Computed values

ωB97M-V//PBE0-D3(BJ) run on gas-phase reaction Ti(NCO)(NMe2)3 → Ti(NMe2)3 + NCO (remark: not checked against measurements; unsure, as CCSD(T) disagrees) finished: BDE at 298 K = 466.1 kJ mol⁻¹, ΔG (298 K, 1 bar) = 416 kJ mol⁻¹, ΔG (500 K, 1 bar) = 380 kJ mol⁻¹, ΔG (700 K, 1 bar) = 344 kJ mol⁻¹
optB88-vdW//rev-vdW-DF2 run on reaction RhF6* + H* → RhF5* + HF* on the Al/Rh-terminated RhAl(110) surface (remark: the same calculation in rev-vdW-DF2 missed its lab check; the surface itself rearranges; only an estimate, as no saddle converged; the top lies below the separated reactants or products) finished: E_act vs. separately adsorbed reactants = -1.04 eV
CCSD(T)//PBE0-D3(BJ) run on the gas-phase reaction SnMe3(NHiPr) → SnMe3 + NHiPr (remark: not checked against measurements) finished: BDE at 298 K = 304.2 kJ mol⁻¹
DFT (r2SCAN) run on 4H-SiC, point defect S_{Si}, on the quasi-cubic site of Si, net spin 0 μB at charge +2 and 1 μB at charge +1 (remark: the same atoms are lower as another defect; such energies were too low in their lab check) finished: E_abs for electron photoemission to the conduction band from q = +1 (vertical) = 2.16 eV, vertical PL energy, valence band hole captured by the defect at q = +1 = 0.44 eV
r2SCAN+rVV10 run on amorphous SiO2 surface with an OH density of 4.1 nm⁻², reaction C5H15N2OSi* + H* → C5H16N2OSi at a full inhibitor layer of tris(dimethylamino)(methyl)silane (bound by SiMe(NMe2)3 + H* → SiC5H15N2* + C2H7N; 1.4 per nm²), 1.45 nm² cell (remark: one patch of a glass that a learned potential made; the slab has a lower form) finished: d_O-Si (new bond, product state) = 1.70 angstrom
HSE06 on r2SCAN geometries run on B1 P1 in F-43m, no. 216, 1/2⟨110⟩{001} edge dislocation, Burgers vector 1/2⟨110⟩, line along ⟨110⟩, glide plane (001), core structure: 5/7 ring, dipole array with cores 15 Å apart (remark: not checked against measurements; the crystal between the cell's cores is strongly sheared) finished: total dislocation energy per unit length, core plus elastic, averaged over the B and P cores = 1.997 eV/Å
ωB97M-V/SMD//B3LYP-D4 with 12 explicit outer waters plus a DLPNO-CCSD(T) correction found without them run on formation of [Sn(H2PO4)(H2O)4]⁺ from [Sn(H2O)5]²⁺ and H2PO4⁻ with release of H2O in aqueous solution, ligand, in any protonation state: phosphate (remark: the same calculation in ωB97M-V/SMD missed its lab check; the method's mean absolute error on like measurements is 2.3 log units) finished: log10 of the stability constant at 25 °C = 0.1
optB88-vdW//rev-vdW-DF2 run on Mo(CH3C(CH2)(CH3)N)((CH3)3CN) adsorbed on Mo(111) (remark: the same calculation in rev-vdW-DF2 missed its lab check) finished: energy of formation from Mo(s), CH4(g), NH3(g) and H2(g) = 2.37 eV
TASK on r2SCAN+rVV10 geometries run on a shorted capacitor of polar (Pca21) Hf0.5Zr0.5O2 (001) between Ti-ended TiN(111) electrodes, 8 cation planes thick, ordered alloy, at -1% biaxial strain, rock-salt TiN strained to fit the film, abrupt single-domain model, polarization counted from cubic fluorite (remark: not checked against measurements) finished: out-of-plane electric field E_film (negative if opposed to the polarization P) = -0.9 MV/cm
HSE06 on r2SCAN geometries run on InGaZnO4 in the amorphous phase, In atom (bonded to 5 O; 3.24 Å from the defect) at interstitial H (charge -1; as a hydroxyl; nearest metals Ga at 2.3 Å, In at 2.8 Å, In at 2.9 Å, In at 3.2 Å and In at 3.3 Å) (remark: such values missed their lab check, which had only other elements; a learned potential made the glass; it may ionize in a larger cell; metals trap two of the electrons, and in HSE06 such forms are almost never as stable as charge +1) finished: ¹¹⁵In quadrupole coupling C_Q (eQV_zz/h) = 161 MHz
a mean-field microkinetic model on r2SCAN+rVV10//rev-vdW-DF2 (worse than guessing on published processes) run on NiSi2-on-NiSi2(111) thermal ALD (Si-terminated starting surface, Ni(CH2CHCH2)2 pulse then SiH3Cl pulse), doses: 10 Pa for 2 s then 100 Pa for 10 s, with 5 s purges (remark: this model missed its lab check; growth from the precursor alone may be false; the model has no sink for the precursor's carbon, so any that stays limits growth; saturation is unsure, as dense layers rebuild the surface; no growth of NiSi2, with solid C favoured; that may be false, as this functional puts deposition too far uphill) finished: net growth per cycle of nickel at a deposition temperature of 100 °C = 0.00 atoms/nm², net growth per cycle of silicon at a deposition temperature of 100 °C = 0.00 atoms/nm²
PBEsol + Boltzmann transport run on HfRuP in P-62m (remark: the same calculation in r2SCAN missed its lab check; the phonons aren't converged; the lattice has imaginary phonons at 295 K in one or more functionals; the mean free path is too short for Boltzmann transport to be reliable) finished: electron mean free path λ along a at 295 K, from the ρλ product and the phonon-limited resistivity = 0.796 nm, phonon-limited electron mean free path at 295 K along the c axis, calculated as ρλ divided by the phonon-limited resistivity = 0.957 nm, λe along a (current-weighted, T = 295 K) = 0.991 nm, current-weighted electron mean free path along the c axis at 295 K = 1.21 nm
a collision-limit estimate on ωB97M(2)//PBE0-D3(BJ) run on gas-phase reaction B(nPr)3 → B(nPr)2 + nPr (remark: not checked against measurements) finished: log10(k∞,max/s⁻¹) at 200 °C = -25.7, log10(k∞,max/s⁻¹) at 300 °C = -17.6, log10(k∞,max/s⁻¹) at 400 °C = -11.9
B2GP-PLYP-D3(BJ)//ωB97X-D3(BJ) run on gaseous CHF2I, name: difluoroiodomethane (remark: not checked against measurements) finished: adiabatic electron affinity (AEA) with the anion as a loose complex of fragments = 1.20 eV
PBEsol ΔSCF on r2SCAN+rVV10 geometries run on aminated m-HfO2(001) with 3.8 bridging NH2/nm² and 3.8 bridging OH/nm², O atom (bonded to H and C; donating an H bond to O) of intact adsorbed acetic acid, coverage 0.95 per nm² (remark: not checked against measurements; the surface is metastable, as it has a lower form; at best metastable, as a reacted form is lower; a bond of the surface opens) finished: ΔEB(O 1s) referenced to gas-phase AcOH (O bonded to H and C) = -2.87 eV
r2SCAN+rVV10 run on bare Ru(0001), reaction HfCl4 → HfCl3* + Cl* at a full inhibitor layer of trichloro(propyl)silane (bound by Si(nPr)Cl3 → SiC3H7Cl* + 2 Cl*; 1.3 per nm²), 1.57 nm² cell (remark: the inhibitors move aside, over an unknown barrier) finished: Bader net atomic charge of the reacting Hf at the saddle point = 2.16 e, Bader net atomic charge of the reacting Cl at the saddle point = -0.57 e
DFT (r2SCAN) run on As1 In1 in F-43m, no. 216, O substituting for As at the (110) antiphase boundary, after sliding sideways from the ideal structure, charge +1 (remark: not checked against measurements; the reference site may not be converged; the charge may not stay on the guest; may be too low, as whole planes slid) finished: segregation energy at the site closest to the fault plane (negative = bound) = 0.140 eV, ΔE_seg (most favorable site near the fault, negative = segregation favored) = -0.265 eV
rev-vdW-DF2 run on CH2C(C)O(a) → CH2CO(a) + C(a) on the platinum (111) surface (remark: this method missed its lab check) finished: activation energy from the adsorbed reactant = 0.68 eV
r2SCAN+rVV10 run on Nb cluster with 5 atoms on Cu(111), lowest heaped or upright form finished: smallest Nb-Nb separation within the cluster = 2.50 angstrom, minimum distance to surface Cu atoms = 2.57 angstrom, Q_Bader of the cluster = 1.55 e, Hirshfeld net spin population N↑ − N↓ of the cluster = 0.0 Bohr magnetons, adhesion energy from a single-point free-cluster reference at the supported geometry (positive if bound) = 9.68 eV
ωB97X-D3(BJ) run on gaseous VOBr2⁺, singlet, cation of: dibromooxovanadium finished: energy of zero-point vibrations = 0.162 eV
r2SCAN-D4//PBE0-D3(BJ) run on the gas-phase reaction TaF4Cl → TaF4 + Cl finished: BDE at 298 K = 424.0 kJ mol⁻¹
hybrid DFT (HSE06) run on Ga dangling bond (backed by three N) with Si in place of the Ga near the interface of Al2SiO5 on GaN(0001), 0.8 Å into the GaN from interface 1, the Ga face, (0001), of GaN against Al2SiO5 (remark: one site in one model) finished: net spin moment, q = 0 = 0.00 Bohr magnetons, closest-neighbor bond length of the Si atom, to N, charge state 0 = 1.892 angstrom, IAO atomic charge of Si for the defect in charge state 0 = 0.73 e
TASK run on In1 Pd3 in Pm-3m, no. 221 (remark: not checked against measurements) finished: ballistic conductance per unit area across the (001) plane = 0.718 ×10¹⁵ S/m², ballistic conductance per unit area across the (110) plane = 0.739 ×10¹⁵ S/m², ballistic conductance per unit area across the (111) plane = 0.739 ×10¹⁵ S/m², ballistic conductance per area, mean over all planes = 0.730 ×10¹⁵ S/m²
one-shot HSE06 on r2SCAN+rVV10 orbitals and geometries run on vacuum-separated HfO2 (101) slab containing 6 cation planes and constructed from the tetragonal structure (space group P42/nmc), indexed on a 3.6 × 3.6 × 5.2 Å cell, bare, doped with 2 Nd for Hf and 1 O vacancy per 45 Å² cell, dopants in the second cation layer (remark: not checked against measurements; the doped film is only metastable) finished: solution energy (taking up hexagonal Nd2O3 and giving off monoclinic HfO2) = -0.706 eV per Nd